| crystal | space group | case | functional | remark | result |
|---|---|---|---|---|---|
| β-Si3N4 | P63/m | Si-site Zn (Zn(Si)), defects of charge -2 at 1 × 10²⁰ cm⁻³, no scattering by free electrons or holes | HSE06 (partly with r²SCAN force constants) + T-matrix and Boltzmann transport | the same calculation in r2SCAN missed its lab check on dopants that give free carriers; the defect's scattering is probably a little low; this method makes the pure crystal's conductivity far too high | mean phonon-defect scattering rate from the force-constant change alone (2 THz) 0.61 ns⁻¹; mean phonon-defect scattering rate from the force-constant change alone (3 THz) 9.1 ns⁻¹; mean phonon-defect scattering rate from the force-constant change alone (4 THz) 15 ns⁻¹; mean phonon-defect scattering rate from the force-constant change alone (6 THz) 150 ns⁻¹; mean phonon-defect scattering rate from the force-constant change alone (8 THz) 180 ns⁻¹; mean phonon-defect scattering rate from the force-constant change alone (12 THz) 130 ns⁻¹ |
| non-crystalline SiO2 with 4.1 surface OH groups per square nanometer | - | reaction O-H* + Hf(MeCp)2Me2 → O-Hf(MeCp)2Me* + CH4 (Hf(MeCp)2Me2 = dimethylbis(methylcyclopentadienyl)hafnium) at a full inhibitor layer of acetic acid (bound by AcOH + OH* → C2H3O2* + H2O; 3.4 per nm²), simulation cell cross-section 1.45 nm² | ωB97M-V//r²SCAN+rVV10 | not checked against measurements; a spectator ligand has slipped on or left its metal; one patch of a glass that a learned potential made; the slab has a lower form | reaction energy (from the separated reactants to the adsorbed products) 0.04 eV |
| Mo substituting for Ta in amorphous Ta4N | - | site-averaged | RPBE on r²SCAN geometries | not checked against measurements; a learned potential made the glass; some hops differ from the host atom's; sites were chosen for an easy hop of the host's atom | binding energy to a neighbouring Ta vacancy (positive if they attract) -0.14 eV; activation energy of the vacancy hop relative to Ta's own (barrier difference less binding) 0.40 eV |
| a-InGaZnO4 model prepared by cooling at 270 K/ps | - | O atom (bonded to 3 In; 2.48 Å from the defect) at an O vacancy holding two H (charge +2; as one H on metal and a hydroxyl; the missing O was bonded to 2 In and 1 Ga; nearest metals Ga at 1.8 Å, In at 2.4 Å, Zn at 2.9 Å, In at 3.0 Å and In at 3.7 Å) | HSE06 on r²SCAN geometries | such values missed their lab check; a learned potential made the glass | quadrupole coupling C_Q of ¹⁷O 5.43 MHz |
| alpha-Al2O3 | - | Al-site Ge (Ge(Al)), in the q = -1 charge state | r²SCAN | - | Bader charge of O (mean over 3 atoms 2.1 Å from the defect's centre) -1.61 e; Bader charge of O (mean over 3 atoms 2.3 Å from the defect's centre) -1.63 e; Bader charge of Al (one atom 2.8 Å from the defect's centre) 2.53 e; Bader charge of Al (mean over 3 atoms 2.9 Å from the defect's centre) 2.52 e; Bader charge of Al (mean over 3 atoms 3.1 Å from the defect's centre) 2.52 e; Bader charge of O (mean over 2 atoms 3.2 Å from the defect's centre) -1.68 e |
| wurtzite Al0.83Sc0.17N with 12.5% In on the cation sublattice | - | fully relaxed, single Al34Sc8In6N48 SQS, single domain | HSE06 | not checked against measurements | elastic constant C11 327 GPa; elastic constant C12 140 GPa; elastic constant C13 121 GPa; elastic constant C33 280 GPa; elastic constant C44 98 GPa |
| an O vacancy with added 2 F near the interface of amorphous Al2O3 on bixbyite In2O3(001) | - | 4.7 Å into the bixbyite In2O3 from interface 1 | HSE06 | one site in one model; shallow levels aren't counted | stable charge across the gap of bixbyite In2O3 0.00 e |
| single Ru adatom on Cu(111) with 0.25 ML W substituted into the top layer | - | - | r²SCAN+rVV10 | not checked against measurements; the adatom is metastable, as it's lower once it enters or rearranges the surface; it may sink or react before it hops; the added element's arrangement is assumed | hopping diffusion barrier in the easiest direction 0.670 eV; barrier for exchange with a surface atom 0.677 eV |
| intermediate of the gas-phase ligand exchange Hf(N(CH3)2)4 + AlH3 → HfH(N(CH3)2)3 + AlH2(N(CH3)2) | - | singlet state, after bond formation but before bond cleavage | PW6B95-D3(BJ)//ωB97X-D3(BJ) | not checked against measurements | enthalpy at 298 K relative to the separated reactants -170.4 kJ/mol |
| m-ZrO2 | - | O-site Te (Te(O)), O site with Zr coordination number 4 and average bond distance 2.21 Å, supercell moment 1 μB for charge +5, 0 μB for charge +4, metastable atomic arrangement for charge +5 | DD-r²SCAN | it has rearranged away from the named sites; one charge is never the lowest (negative U); an unsure charge correction; such values missed their lab check | vertical emission energy if radiative (electron capture at charge +5) 3.68 eV; vertical photoionization energy (electron release from charge +4) 5.73 eV |
| gas-phase reaction LiCp + H2O → Li(OH) + CpH | - | - | ωB97M-V//PBE0-D3(BJ) | not checked against measurements | reaction enthalpy at 298 K 83.5 kJ/mol; Gibbs energy of reaction at 298 K and 1 bar 77 kJ/mol; Gibbs energy of reaction at 500 K and 1 bar 72 kJ/mol; Gibbs energy of reaction at 700 K and 1 bar 67 kJ/mol |
| gas-phase silylation reaction NiCl2 + SiH4 → Ni(SiH3)Cl + HCl | - | - | r²SCAN-D4//ωB97X-D3(BJ) | not checked against measurements | reaction enthalpy at 298 K 126.3 kJ/mol |